crystal, space group, method, cell volume per atom [Å^3/atom]
Ca5Cd3O8, No. 166, r2SCAN+rVV10, 13